Simulation summary

Task: estimate the r2SCAN meta-GGA result for a (21-32) slab of Ir₃Ni₂Sr (space group P6/mmm, #191) (no spin).
Answer: work function 4.01 eV

Task: estimate the RPBE result for YHf5N6 (space group C2/m).
Answer: adsorption energy of H by RPBE -0.466 eV

Q: What does r2SCAN meta-GGA give for MnSb₃ (space group Im-3, #204)?
A: The shear modulus is 29 GPa and the Young's modulus is 70 GPa.

Task: estimate the r2SCAN meta-GGA result for CuNb₂Si₂ (space group Immm, #71).
Answer: energy of formation -0.55 eV per atom

Task: estimate the r²SCAN+rVV10 result for Li4MgSb2 (space group R-3m).
Answer: net moment 0.00 μB per atom

Task: estimate the r²SCAN+D4 result for SSiTe (space group P2₁/c, #14).
Answer: bulk modulus 13 GPa

Q: What does r²SCAN with the RPA's correction give for a neutral Pd vacancy in Heusler ScPd2Sn (space group Fm-3m)?
A: The energy of a vacancy of Pd with the RPA's correction is 1.39 eV.

Q: What does an optimally tuned hybrid (PBE-based) give for K₂O₁₁Ta₄ (space group R-3c, #167)?
A: The tuned share of exact exchange at short range is 23.7 % and the spread of the Wannier function that it's tuned on is 1.16 Å².